Crystal; Symmetry; System; Theory; Result; experimental value
Cs2Co2O5; R-3m; -; r²SCAN+rVV10; "ρ 4.67 g/cc; E_hull (compound itself excluded from the hull) 118 meV per atom; E_coh per atom 4.21 eV atom⁻¹"; -
CdI; P-3m1; -; r²SCAN+rVV10; "ρ 5.36 g/cc; E_coh per atom 1.87 eV atom⁻¹"; -
Cs2H17; P3; -; r²SCAN; "ρ 1.64 g/cc; E_hull (compound itself excluded from the hull) 22 meV per atom; E_coh per atom 2.19 eV atom⁻¹"; -
Ca3Ag2; R-3; -; r²SCAN; "ρ 3.80 g/cc; E_hull (compound itself excluded from the hull) 0 meV per atom; E_coh per atom 2.66 eV atom⁻¹; electronic density of states at the Fermi level N(EF) 0.63 per eV per atom"; -
CsBa2InPa2O9; P-3m1; -; r²SCAN; "ρ 7.51 g/cc; E_coh per atom 6.22 eV atom⁻¹"; -
URhGe; Pnma; -; r²SCAN; "ρ 12.06 g/cc; E_hull (compound itself excluded from the hull) -62 meV per atom; E_coh per atom 5.67 eV atom⁻¹; electronic density of states at the Fermi level N(EF) 0.99 per eV per atom"; -
Li2Cu5S5; P3m1; NSP calculation; r²SCAN; "ρ 4.29 g/cc; E_coh per atom 3.66 eV atom⁻¹; electronic density of states at the Fermi level N(EF) 0.674 per eV per atom"; -
FeSnO2F2; Pmn21; -; r²SCAN+U; "ρ 5.54 g/cc; E_hull (compound itself excluded from the hull) 23 meV per atom"; -
K2Dy4Cu4S9; C2/m; -; GGA-PBE; "ρ 5.16 g/cc; E_hull (compound itself excluded from the hull) -1 meV per atom"; -
Hf4Os3Ir; Im-3m; -; GGA-PBE; "ρ 17.61 g/cc; E_hull (compound itself excluded from the hull) 33 meV per atom; E_coh per atom 7.97 eV atom⁻¹; electronic density of states at the Fermi level N(EF) 0.52 per eV per atom"; -
Li3ScBr6; C2/m; -; r²SCAN; "ρ 3.60 g/cc; E_hull (compound itself excluded from the hull) 23 meV per atom; E_coh per atom 3.48 eV atom⁻¹"; -
Mg2BeP2; P-4m2; -; LAK; ρ 2.17 g/cc; -
Ba2AsP5; P1; -; r²SCAN+rVV10; "ρ 4.23 g/cc; E_hull (compound itself excluded from the hull) 36 meV per atom; E_coh per atom 3.96 eV atom⁻¹"; -
Ba5PtTlGe; Fmmm; -; GGA-PBE; "ρ 6.05 g/cc; E_hull (compound itself excluded from the hull) 18 meV per atom; E_coh per atom 3.10 eV atom⁻¹; electronic density of states at the Fermi level N(EF) 0.73 per eV per atom"; -
NiTiO3; P1; -; r²SCAN+U; ρ 4.99 g/cc; NiTiO3 (hexagonal, R-3): density = 5 g/cm³ (298 K)
Sr2FeWO6; P21; -; r²SCAN+U; ρ 6.53 g/cc; -